| formula | symmetry | method | result |
|---|---|---|---|
| lanthanum germanide (La₄Ge₃) | I-43d | r²SCAN | volume 29.6 Å³/atom |
| potassium sodium tin oxide (KNaSn₂O₃) | R32 | r²SCAN | volume 19.3 Å³/atom |
| HfBr3 | P63/mcm | r2SCAN, for the best-conducting or the mean polarisation | photon energy at which transitions between bands give an ε2 of 1 for the best-conducting or the mean polarisation 0.54 eV; energy of the lowest plasmon for the best-conducting or the mean polarisation 2.17 eV |
| lithium copper indium oxide (Li₃Cu₂In₅O₁₀) | R-3m | r²SCAN | volume 11.9 Å³/atom |
| zinc beryllium oxide (Zn₂BeO₃) | Cmc2₁ | HSE06 | formation energy -1.96 eV/atom |
| LiAgTe | P4/nmm | r2SCAN+rVV10 | density 6.17 g/cm³; energy above competing phases 21 meV/atom; cohesive energy 3.04 eV/atom |
| calcium magnesium arsenide (CaMg₂As₂) | P-3m1 | r²SCAN | net magnetic moment 0.00 μB/atom |
| silver iron selenide (AgFeSe₂) | Pmc2₁ | r2SCAN+rVV10 | hole mass in the heaviest direction 1.52 mₑ; holes' distance to the next band at their edge 0.59 eV; electrons' least distance to the next band, among the states near their edge 0.00 eV; holes' least distance to the next band, among the states near their edge 0.36 eV |